DFT results

Calculations on Y substituting for Si (Y_Si) in alpha-quartz silica (charge 0, spin 1/2, about C1 symmetry, nucleus: O with 1 Si at 1.58 Å and 1 Y at 2.07 Å, 2.83 Å from the atom with the most spin) with HSE06 hybrid DFT yield a smallest-magnitude principal value of the ¹⁷O hyperfine tensor of -4.33 MHz, an oxygen-17 hyperfine interaction tensor eigenvalue with the middle absolute value of -4.50 MHz, a largest-magnitude principal value of the ¹⁷O hyperfine tensor of -18.6 MHz and a core-polarization contribution to the ¹⁷O isotropic hyperfine coupling constant of 3.66 MHz.
With HSE06 hybrid DFT, we obtain for an oxygen divacancy (V_O–V_O) in bixbyite yttrium oxide (charge -1, spin 1/2, about C2 symmetry, nucleus: O with 4 Y at 2.24 to 2.29 Å, 4.29 Å from the atom with the most spin, mean of 2 alike) a smallest-magnitude principal value of the ¹⁷O hyperfine tensor of -7.07 MHz, an oxygen-17 hyperfine interaction tensor eigenvalue with the middle absolute value of -7.21 MHz, a largest-magnitude principal value of the ¹⁷O hyperfine tensor of -11.9 MHz and a core-polarization contribution to the ¹⁷O isotropic hyperfine coupling constant of 0.99 MHz.